Q: What does vdW-DF3-opt2 give for hexagonal CNNbY (space group P-6m2)?
A: The formation energy is -1.05 eV per atom.

Task: estimate the DFT-PBEsol result for monoclinic Mo3O8Sr2 (space group C2/m).
Answer: formation energy -2.36 eV per atom

Task: estimate the BEEF-vdW result for eta-TiNi3 (space group P63/mmc).
Answer: formation energy -0.47 eV per atom
Experimentally, it has a formation enthalpy of -140.16 kJ/mol (298 K).

Task: estimate the PET-OMat-S (machine-learned potential) result for Ga3N2Sb (space group R3).
Answer: formation energy -0.01 eV per atom

Q: What does DFT-PBEsol give for monoclinic Au3CoCu (space group C2/c) (remark: not the ground state)?
A: The formation energy is 0.14 eV per atom.

Q: What does DFT-HSE06 give for orthorhombic Cd5PRu6 (space group Immm) (remark: doubtful: it includes the strain energy of another functional's geometry)?
A: The formation energy is 0.16 eV per atom.

Q: What does r2SCAN+SOC give for orthorhombic S4Sc5Se (space group Immm)?
A: The formation energy is -2.07 eV per atom.

Q: What does MACE-MPA-0 (machine-learned potential) give for cubic K2O6RuTa (space group Fm-3m) (remark: not the ground state)?
A: The formation energy is -2.07 eV per atom.

Task: estimate the DFT-PBEsol result for CaPtO3 (space group P6322).
Answer: formation energy -1.61 eV per atom

Q: What does PET-OMat-S (machine-learned potential) give for tetragonal Al5N2P2Sb (space group I-4m2)?
A: The formation energy is -0.53 eV per atom.

Q: What does DFT-PBEsol give for Mn5Al (space group Cmmm)?
A: The formation energy is -0.12 eV per atom.

Q: What does DFT-PBEsol give for tetragonal BCo2 (space group I4/mcm) (spins ferromagnetic)?
A: The formation energy is -0.31 eV per atom.

Q: What does SevenNet-0+D3(BJ) (machine-learned potential) give for Pb2ZnO3 (space group P-3m1)?
A: The formation energy is -1.03 eV per atom.

Task: estimate the MACE-MPA-0 (machine-learned potential) result for CaBiSbB2O7 (space group R3).
Answer: formation energy -2.20 eV per atom

Task: estimate the SCAN+rVV10 result for tetragonal Cs3O2Rb (space group P-4m2).
Answer: formation energy -1.15 eV per atom

Q: What does PET-MAD-S 1.6 (machine-learned potential) give for trigonal CuN2Zr (space group P3m1)?
A: The formation energy is -0.77 eV per atom.

Q: What does DFT-HSE06 give for tetragonal AuBaPbZn2 (space group I4mm)?
A: The formation energy is -0.42 eV per atom.

Q: What does DFT-PBEsol give for hexagonal KNaRbSb (space group P63mc)?
A: The formation energy is -0.42 eV per atom.

Task: estimate the DFT (LDA) result for monoclinic Mg6S5Se (space group C2/m) (remark: doubtful: it includes the strain energy of another functional's geometry).
Answer: formation energy -1.54 eV per atom

Task: estimate the DFT-r2SCAN result for Ba3TaS6 (space group C2/m).
Answer: formation energy -1.73 eV per atom

Q: What does DFT (LDA) give for tetragonal CdN2Zr (space group I41/amd) (remark: doubtful: it includes the strain energy of another functional's geometry)?
A: The formation energy is -0.95 eV per atom.

Q: What does RPA@PBEsol give for cubic Co2MgSi (space group Fm-3m) (remark: doubtful: it includes the strain energy of another functional's geometry)?
A: The formation energy is -0.19 eV per atom.

Q: What does PET-OMat-S (machine-learned potential) give for trigonal CoS2Se2W (space group P-3m1) (remark: doubtful: it includes the strain energy of another functional's geometry)?
A: The formation energy is -0.30 eV per atom.

Task: estimate the SCAN result for epsilon1-Cu3Ge (remark: doubtful: it includes the strain energy of another functional's geometry).
Answer: formation energy -0.04 eV per atom